Task: estimate the r²SCAN result for a neutral Zr vacancy in ZrPt6Cu (P4/mmm) (32-atom cell).
Answer: mean outward displacement of first-shell atoms from the defect site -0.049 Å and greatest distance moved by any host atom 0.068 Å

Task: estimate the r²SCAN result for neutral indium on the titanium site (InTi) (15-fold site) in In1 N1 Ti3 (#65) (30-atom cell).
Answer: mean outward displacement of first-shell atoms from the defect site 0.158 Å and greatest distance moved by any host atom 0.159 Å